CaPt₃ (No. 166) | r2SCAN meta-GGA | Fermi-level DOS including spin-orbit effects 0.55 per eV per atom | binding energy per atom relative to free atoms (SOC included) 5.18 eV per atom
BaAg5S4 (P-1) | r2SCAN+rVV10 | Vzz(Ba) -4.99 ×10²¹ V/m² | (Vxx − Vyy)/Vzz at the Ba site 0.35 | Ba NQCC (absolute value) 28.5 MHz | frequency of the uppermost Ba NQR line 14.5 MHz